According to r2SCAN meta-GGA, a 2D sheet of GeSb2Te4 (remark: doubtful) has an electron affinity χ of 4.17 eV.